Computed values

PBEsol gives a freestanding sheet of MoTe2 (molybdenum(IV) telluride) (uniaxial Δa/a0 = +4.8%, with a the shortest lattice vector) an energy relative to the unstrained cell of 18.17 meV/atom and a uniaxial stress, positive in tension of 3.283 N/m. LDA gives Cd1 Cl2 Cs2 F2 in #123 a mean electron mass of 0.43 electron masses. PBEsol gives La2ZrTiO7 in Cmc21 (-1% uniaxial strain along [100]) a lattice constant a of 3.949 Å, a lattice constant b of 26.83 Å, a lattice constant c of 5.603 Å, a density of 5.917 g/cm³, a mean distance to the nearest neighbour of 2.029 Å and a shortest distance from Ti to its first shell of neighbours of 1.759 Å. r2SCAN predicts that In1 O3 Sc1 in #160 has a mean electron mass of 0.31 electron masses.